transition-state theory on rev-vdW-DF2//r²SCAN+rVV10 run on bare (110) face of tungsten, HfCl4 adsorbed on a full inhibitor layer of benzoic acid (bound by PhCOOH → C7H5O2* + ½ H2; 2.0 per nm²), less one molecule per cell,, 1.48 nm² surface unit cell, gas-phase pressure of 10 Pa (remark: not checked against measurements; with estimated vibrations) finished: log10 θeq of the intact molecule at 250 °C, neglecting reactions = 0.0
transition-state theory on HSE06-D3(BJ)//r²SCAN+rVV10 run on amorphous Al2O3 with 7.2 OH/nm², Mo(CO)6 adsorbed on a full inhibitor layer of octylphosphonic acid (bound by OctPO3H2 → OctPO3H2*; 4.5 per nm²), 1.11 nm² surface unit cell, gas-phase pressure of 10 Pa (remark: not checked against measurements; one patch of a glass that a learned potential made; the reference layer relaxed to a lower form; the slab has a lower form; with estimated vibrations) finished: log10 θeq of the intact molecule at 250 °C, neglecting reactions = -8.2